Ti6In2N [P4/mmm] by r²SCAN => crystallographic density Dx 5.98 g/cc, signed distance to the hull of all other phases (positive above) 34 meV/atom, cohesive energy per atom 4.82 eV/atom, DOS at the Fermi level 0.69 per eV per atom
Sc10Sb3Te3 [P21/m, monoclinic] by r²SCAN+rVV10 => crystallographic density Dx 5.42 g/cc, signed distance to the hull of all other phases (positive above) 28 meV/atom, cohesive energy per atom 4.61 eV/atom, DOS at the Fermi level 0.69 per eV per atom
Ti2Nd2O5Se2 [I4/mmm, tetragonal] by r²SCAN => crystallographic density Dx 5.67 g/cc, signed distance to the hull of all other phases (positive above) 10 meV/atom
AlHg2AgTe4 [I-42m, tetragonal] by r²SCAN+rVV10 => crystallographic density Dx 6.69 g/cc, signed distance to the hull of all other phases (positive above) 2 meV/atom, cohesive energy per atom 2.56 eV/atom
Sb4As3 [R-3m], no spin by r²SCAN+rVV10 => crystallographic density Dx 6.31 g/cc, cohesive energy per atom 2.84 eV/atom, DOS at the Fermi level 0.147 per eV per atom
BaCaTe2 [R-3m] by r²SCAN+rVV10 => crystallographic density Dx 4.82 g/cc, signed distance to the hull of all other phases (positive above) 25 meV/atom, cohesive energy per atom 4.36 eV/atom
MgFeIr [P4/nmm] by r²SCAN => crystallographic density Dx 9.99 g/cc, signed distance to the hull of all other phases (positive above) 39 meV/atom, cohesive energy per atom 4.75 eV/atom, DOS at the Fermi level 0.36 per eV per atom
BaInAs [P4/nmm] by r²SCAN => crystallographic density Dx 5.13 g/cc, signed distance to the hull of all other phases (positive above) 121 meV/atom, cohesive energy per atom 3.33 eV/atom, DOS at the Fermi level 0.22 per eV per atom
MoSr2O5 [Pnma, orthorhombic] by r²SCAN+rVV10 => crystallographic density Dx 5.45 g/cc, signed distance to the hull of all other phases (positive above) 2 meV/atom, cohesive energy per atom 5.90 eV/atom
Cu2MgLa [P63/mmc, hexagonal] by r²SCAN => crystallographic density Dx 5.79 g/cc, signed distance to the hull of all other phases (positive above) 28 meV/atom, cohesive energy per atom 3.51 eV/atom, DOS at the Fermi level 0.74 per eV per atom
FeZn [P4/nmm] by r²SCAN => crystallographic density Dx 7.87 g/cc, signed distance to the hull of all other phases (positive above) 43 meV/atom, DOS at the Fermi level 0.45 per eV per atom
Ba24Si7O40P [I-4m2, tetragonal] by r²SCAN0 => crystallographic density Dx 5.83 g/cc, signed distance to the hull of all other phases (positive above) 29 meV/atom